Calculated properties

With SevenNet-0+D3(BJ) (machine-learned potential), we obtain for Ga2 S1 Se1 (space group No. 187) an elastic constant C44 of 5.75 GPa and a Poisson's ratio (Hill average) of 0.288.

With DFT (LDA), we obtain for rhombohedral Sb (input structure in space group R-3m) an elastic constant C44 of 43.99 GPa, a Poisson's ratio (Hill average) of 0.231, a longitudinal speed of sound in a polycrystal of 3.637 km/s, a transverse speed of sound in a polycrystal of 2.152 km/s and an elastic Debye temperature of 228.9 K. When it is measured, the C44 is 39.3 GPa (single crystal, 295 K), the Poisson's ratio is 0.251, the longitudinal speed of sound is 3.14 km/s (298 K), the transverse speed of sound is 1800 m/s (295 K) and the Debye temperature is 200 K (rhombohedral, 298 K, calorimetric).

Calculations on C1 Ge1 Sn2 (space group No. 156) with MACE-MPA-0 (machine-learned potential) yield an elastic constant C44 of 22.97 GPa.

Calculations on Cd3 S1 Te2 (space group No. 156) with PET-OMAD-S+D3(BJ) (machine-learned potential) yield an elastic constant C44 of 11.83 GPa, a Poisson's ratio (Hill average) of 0.370, a longitudinal speed of sound in a polycrystal of 3.436 km/s, a transverse speed of sound in a polycrystal of 1.559 km/s and an elastic Debye temperature of 168.8 K.

Calculations on fcc Ti with DFT (PBE) yield an elastic constant C44 of 58.55 GPa.

Calculations on Au1 Pt1 (space group No. 166) with EAM (force field) yield an elastic constant C44 of 43.34 GPa, a Poisson's ratio (Hill average) of 0.381, a longitudinal speed of sound in a polycrystal of 3.522 km/s, a transverse speed of sound in a polycrystal of 1.546 km/s and an elastic Debye temperature of 201.7 K.

Calculations on Ge3 Nb1 Ta2 (space group No. 164) with PET-OMat-S (machine-learned potential) yield an elastic constant C44 of 93.24 GPa, a Poisson's ratio (Hill average) of 0.366, a longitudinal speed of sound in a polycrystal of 4.399 km/s, a transverse speed of sound in a polycrystal of 2.021 km/s and an elastic Debye temperature of 257.2 K.

Calculations on WVO4 (space group I-4m2) with PET-OMat-S (machine-learned potential) yield an elastic constant C44 of 39.56 GPa, a Poisson's ratio (Hill average) of 0.356, a longitudinal speed of sound in a polycrystal of 6.028 km/s, a transverse speed of sound in a polycrystal of 2.849 km/s and an elastic Debye temperature of 408.5 K.

With PET-OMAD-S (machine-learned potential), we obtain for Se1 Te1 Zn2 (space group No. 156) an elastic constant C44 of 20.59 GPa.

Calculations on TaMoW2 (space group F-43m) with rev-vdW-DF2 yield an elastic constant C44 of 109.6 GPa, a Poisson's ratio (Hill average) of 0.304, a longitudinal speed of sound in a polycrystal of 5.165 km/s, a transverse speed of sound in a polycrystal of 2.743 km/s and an elastic Debye temperature of 360.5 K.

With PET-MAD-S 1.6 (machine-learned potential), we obtain for Y2InN3 (space group P-3m1) an elastic constant C44 of 94.73 GPa, a Poisson's ratio (Hill average) of 0.226, a longitudinal speed of sound in a polycrystal of 6.640 km/s, a transverse speed of sound in a polycrystal of 3.950 km/s and an elastic Debye temperature of 540.8 K.

With SevenNet-0 (machine-learned potential), we obtain for Cd1 Pb1 Se2 (space group No. 166) an elastic constant C44 of 24.79 GPa, a Poisson's ratio (Hill average) of 0.334, a longitudinal speed of sound in a polycrystal of 3.294 km/s, a transverse speed of sound in a polycrystal of 1.645 km/s and an elastic Debye temperature of 183.8 K.

Calculations on CdNiO2 (space group R-3m) with PET-OMat-S (machine-learned potential) yield an elastic constant C44 of 57.97 GPa.

Calculations on Al3 As3 In2 Sb2 (space group No. 160) with MACE-MPA-0 (machine-learned potential) yield an elastic constant C44 of 17.80 GPa.

Calculations on Al1 N3 Sc2 (space group No. 164) with SevenNet-l3i5 (machine-learned potential) yield an elastic constant C44 of 104.1 GPa, a Poisson's ratio (Hill average) of 0.282, a longitudinal speed of sound in a polycrystal of 9.031 km/s, a transverse speed of sound in a polycrystal of 4.980 km/s and an elastic Debye temperature of 755.7 K.

Calculations on Mo1 S2 Te2 W1 (space group No. 187) with rVV10 yield an elastic constant C44 of 14.99 GPa and a Poisson's ratio (Hill average) of 0.249.

With SevenNet-l3i5 (machine-learned potential), we obtain for AuCu5Sn6 (space group P-3m1) an elastic constant C44 of 28.28 GPa, a Poisson's ratio (Hill average) of 0.385, a longitudinal speed of sound in a polycrystal of 3.408 km/s, a transverse speed of sound in a polycrystal of 1.474 km/s and an elastic Debye temperature of 182.6 K.

With PET-OMat-S (machine-learned potential), we obtain for Ta3Nb2C5 (space group R-3m) an elastic constant C44 of 203.6 GPa.

With DFT (LDA), we obtain for Ag1 Ge1 Li2 (space group No. 225) an elastic constant C44 of 63.15 GPa and a Poisson's ratio (Hill average) of 0.313.

Calculations on Al2 Ga1 N1 P2 (space group No. 156) with PET-MAD-S 1.6 (machine-learned potential) yield an elastic constant C44 of 52.35 GPa.

With SevenNet-l3i5 (machine-learned potential), we obtain for Cd2 Hg1 Se1 Te2 (space group No. 156) an elastic constant C44 of 10.81 GPa.

Calculations on I1 La1 Na1 P1 (space group No. 123) (keeping the NaLaAsI lattice) with PET-OMat-S (machine-learned potential) yield an elastic constant C44 of 13.95 GPa, a Poisson's ratio (Hill average) of 0.242, a longitudinal speed of sound in a polycrystal of 3.855 km/s, a transverse speed of sound in a polycrystal of 2.249 km/s and an elastic Debye temperature of 234.6 K.

Calculations on alpha-CTa2 (space group No. 164) with PET-MAD-S 1.6 (machine-learned potential) yield an elastic constant C44 of 101.6 GPa, a Poisson's ratio (Hill average) of 0.284, a longitudinal speed of sound in a polycrystal of 5.248 km/s, a transverse speed of sound in a polycrystal of 2.880 km/s and an elastic Debye temperature of 398.3 K.

Calculations on Ga1 In1 O3 (space group No. 194) with PET-OMat-S (machine-learned potential) yield an elastic constant C44 of 86.97 GPa, a Poisson's ratio (Hill average) of 0.309, a longitudinal speed of sound in a polycrystal of 6.391 km/s, a transverse speed of sound in a polycrystal of 3.361 km/s and an elastic Debye temperature of 488.6 K.